HSE06 predicts that interstitial Ag in alpha-Al2O3 (space group R-3c) (in the lowest form on its migration path) (remark: a rival form or path lies close; the supercell may bias an open shell's anisotropy; not checked against measurements) has a lowest principal elastic dipole moment at charge +2 and EF = Ev (positive sign: defect expands the lattice) of 19.5 eV, an intermediate principal value of the elastic dipole tensor (positive = expansive) for charge state +2, Fermi level at the VBM of 27.5 eV and a largest eigenvalue of the defect force-dipole tensor at charge +2, with the Fermi level at the valence band edge (positive when the defect expands the lattice) of 55.0 eV. r²SCAN gives the Nᵢ defect in Si (ground-state configuration along the migration path) (remark: this method missed its lab check) a lowest principal elastic dipole moment at charge -1 and EF = Ev (positive sign: defect expands the lattice) of 0.3 eV, an intermediate principal value of the elastic dipole tensor (positive = expansive) for charge state -1, Fermi level at the VBM of 0.4 eV and a largest eigenvalue of the defect force-dipole tensor at charge -1, with the Fermi level at the valence band edge (positive when the defect expands the lattice) of 17.9 eV. r²SCAN predicts that the O(C) defect in 4H-SiC (lowest-energy configuration for each charge state) (remark: not checked against measurements) has a lowest principal elastic dipole moment at charge +1 and EF = Ev (positive sign: defect expands the lattice) of -5.6 eV, an intermediate principal value of the elastic dipole tensor (positive = expansive) for charge state +1, Fermi level at the VBM of -0.2 eV and a largest eigenvalue of the defect force-dipole tensor at charge +1, with the Fermi level at the valence band edge (positive when the defect expands the lattice) of 11.9 eV. r²SCAN predicts that interstitial Au in monoclinic HfO2 (space group P21/c) (in its lowest form at each charge) (remark: not checked against measurements) has a lowest principal elastic dipole moment at charge +1 and EF = Ev (positive sign: defect expands the lattice) of 10.9 eV, an intermediate principal value of the elastic dipole tensor (positive = expansive) for charge state +1, Fermi level at the VBM of 14.2 eV and a largest eigenvalue of the defect force-dipole tensor at charge +1, with the Fermi level at the valence band edge (positive when the defect expands the lattice) of 22.8 eV.